Calculations on Fm-3m Au(110) on Fdd2 Ba3P4(110) with r2SCAN+rVV10 with HSE06 band edges (remark: this method failed a lab check: a barrier's change between two metals on one substrate) yield an electron barrier of 0.437 eV and a hole barrier of 0.634 eV.
Calculations on Cu(110)/Mg3BN3(10-12) with r2SCAN+rVV10 with HSE06 band edges (remark: this method failed a lab check: a barrier's change between two metals on one substrate) yield an electron barrier of 0.846 eV and a hole barrier of 1.73 eV.